First-principles data

HSE06 hybrid DFT run on orthorhombic AlInSb2 in Pmmn (remark: doubtful: it relaxed to a cell whose proportions differ from the given one's by over 8%) finished: density of states within about 0.2 eV of the Fermi level = 0.308 states/eV per atom
r²SCAN+SOC run on orthorhombic AgAu6Li in Cmmm finished: density of states within about 0.2 eV of the Fermi level = 0.266 states/eV per atom
rev-vdW-DF2 run on rhombohedral CoRuSi3V in R3m, at 3 GPa finished: density of states within about 0.2 eV of the Fermi level = 0.707 states/eV per atom
TPSS run on tetragonal BiTi2 in I4/mmm, +1% isotropic strain within the (100) plane finished: density of states within about 0.2 eV of the Fermi level = 1.215 states/eV per atom
DFT-LDA run on hexagonal GePd3Pt3Si2 in P-6 finished: density of states within about 0.2 eV of the Fermi level = 0.198 states/eV per atom
BEEF-vdW run on monoclinic SeTeZr in C2/m, -0.8% [100] uniaxial strain finished: density of states within about 0.2 eV of the Fermi level = 0.135 states/eV per atom
vdW-DF2 run on hexagonal C2Hf4SZn in P-6m2, fixed Hf4ZnN2S cell finished: density of states within about 0.2 eV of the Fermi level = 0.525 states/eV per atom
DFT (PBEsol) run on trigonal Ag2Al2Ga in P-3m1 finished: density of states within about 0.2 eV of the Fermi level = 0.356 states/eV per atom, Drude plasma energy (mean over directions) = 6.826 eV, Drude plasma energy (in the basal plane) = 7.146 eV, Drude plasma energy (along c) = 6.137 eV, resistivity times mean free path, ρλ (mean over directions) = 10.87 10⁻¹⁶ Ω m², resistivity times mean free path, ρλ (in the basal plane) = 10.14 10⁻¹⁶ Ω m²